crystal & symmetry & system & method & remark & Fermi contact term of the ¹¹⁹Sn hyperfine interaction [MHz] & axial component b of the tin-119 hyperfine tensor (A∥ = A$_{iso}$ + 2b) [MHz] \\
\hline
rutile SnO2 & P42/mnm & N on O's site next to N on O's site, charge -1, spin 1/2, about Cs symmetry, nucleus: Sn with 1 N at 2.01 Å and 5 O at 2.09 to 2.10 Å, 3.57 Å from the atom with the most spin & PBEsol on HSE06 geometries & the isotropic part lacks core polarization & 89.8 & 1.69 \\